DFT results

r2SCAN-D4/SMD//B3LYP-D4 predicts that the aqueous reaction HF + Hf(OH)3(NH2) → NH3 + HfF(OH)3 (undissociated molecules at 1 mol/L in pure water, no explicit solvent) (remark: checked against only a few measurements; the continuum hydrates HF too weakly) has a Gibbs free energy change for the reaction at 25 °C of -132.4 kJ/mol.

transition-state theory on ωB97M-V//r2SCAN+rVV10 predicts that the reaction HfCl4 → HfCl3* + Cl* at a full inhibitor layer of butanethiol (bound by BuSH → C4H9S* + H*; 0.7 per nm²) on dried amorphous SiO2 with 1.4 × 10¹⁴ free OH/cm² and strained, exposed surface Si (1.45 nm² cell, gas at 10 Pa) (remark: not checked against measurements; from a constrained structure, not a true saddle; one patch of a glass that a learned potential made; the product can fall back, so it assumes a further step that takes 1 s; the slab has a lower form; with estimated vibrations) has a log10 of the net rate per site in s⁻¹ at 150 °C, ignoring competing reactions of 0.3, a log10 of the net rate per site in s⁻¹ at 250 °C, ignoring competing reactions of -1.7 and a log10 of the net rate per site in s⁻¹ at 350 °C, ignoring competing reactions of -3.5.